Simulation summary

Q: What does BLYP give for Se substituting for P in IrPTe [Pca21] (1 in 8) (remark: doubtful: it includes the strain energy of another functional's geometry)?
A: The substitution energy E$_{sub}$ is 1.41 eV.

Q: What does WC give for a film with its surfaces parallel to the (001) planes of BaMgS$_{2}$ (with a thickness of about 9 Å, orientation given in the ordered crystal's own axes)?
A: The ionization potential (IP) is 4.15 eV.

Q: What does DFT (r2SCAN) give for SrNiRuGe2 [F222]?
A: The cell volume per atom is 18.6 A^3/atom.

Task: estimate the r²SCAN+rVV10 result for Ag4Hg2SiGeS8 [Pm].
Answer: optical absorption threshold at 10 per micron 2.384 eV, reflectance (589 nm) 24.52 %, RI at 589 nm 2.932, absorption index k at 589 nm 0.278, RI at 193 nm 2.151 and absorption index k at 193 nm 1.482

Task: estimate the r²SCAN+SOC result for neutral V$_\text{Al}$ (site 1 of 3) in Ba$_{2}$Al$_{4}$Si$_{3}$Ge [P-4m2, tetragonal] (pure-element reservoirs, 30-atom supercell) (remark: doubtful: it includes the strain energy of another functional's geometry).
Answer: formation energy -0.26 eV

Q: What does DFT (r2SCAN) give for neutral V$_\text{Be}$ in BeCu$_{2}$Cl$_{4}$ [I-42m, tetragonal] (pure-element reservoirs, 35-atom supercell)?
A: The formation energy is 3.03 eV.

Q: What does hybrid DFT (HSE06) give for Cs$_{3}$RbCd$_{2}$Pb$_{2}$ [Pm, monoclinic]?
A: The energy of mixing ΔE$_{mix}$ (reference states: Cs$_{2}$CdPb and Rb$_{2}$CdPb, both in space group Cmcm) is 1.855 meV atom⁻¹.

Task: estimate the hybrid DFT (HSE06) result for Cd$_{4}$HgS$_{3}$Se$_{2}$ [Cm, monoclinic].
Answer: calculated width of the largest electronic gap close to E$_{F}$ 1.258 eV and calculated energy separation between the highest filled and lowest empty states 1.258 eV

Q: What does PET-MAD-S 1.6 (machine-learned potential) give for the (010) surface of Pb$_{5}$SSe$_{2}$Te$_{2}$ [C2/m, monoclinic] (film thickness 6.6 Å)?
A: The surface energy γ is 0.53 J/m².

Task: estimate the HSEsol result for the (110) surface of Mg8La [I4/mmm] (6.8 Å film) (remark: doubtful: it includes the strain energy of another functional's geometry).
Answer: surface energy γ 0.77 J/m²

Task: estimate the SevenNet-0 (machine-learned potential) result for Pd4Ni [I4/mmm].
Answer: G$_{VRH}$ 50.96 GPa, VRH-averaged elastic modulus E 138.9 GPa, c$_{11}$ 264.4 GPa, c$_{12}$ 83.76 GPa, c$_{13}$ 157.3 GPa and c$_{33}$ 193.3 GPa

Task: estimate the DFT (r2SCAN) result for Pd$_{6}$AuIn$_{5}$ [Immm, orthorhombic].
Answer: electronic DOS in a window of about ±0.4 eV centered on the Fermi energy 0.346 states/eV per atom